DFT results

initially clean Mo(110) surface with Cl at a coverage of 7.2 × 10¹⁴ cm⁻², recoil ejection of MoCl2 from the surface, outward-normal kick to the whole MoCl$_2$ group incl. shared ligands, 10 Mo-Mo and 4 Cl-Mo bonds to the surface, Mo 1.90 Å below the highest atom, 0.84 nm² cell, 0 K, single trajectory at 9.827 eV recoil by r2SCAN molecular dynamics => MoCl$_2$ kinetic energy perpendicular to the surface at 190.78 fs 0.70 eV, MoCl$_2$ kinetic energy perpendicular to the surface at 257.76 fs 0.43 eV